Formula  Space group  Method  Theoretical direct gap Eg,dir [eV]
Cd1 O2 Sn1  Cm, monoclinic  GW (G0W0 from PBEsol)  2.242